First-principles data

Formula, Symmetry, Functional, Result
Zn3SiO5, C2, r²SCAN, E_f -1.98 eV per atom
Li4Ir2PdPt2, R-3m, r²SCAN+rVV10, net magnetization 0.00 μB per atom